Simulation summary

crystal  symmetry  theory  E_f [eV per atom]
YBi2SbTe6  Pm, #6  r2SCAN+rVV10  -0.6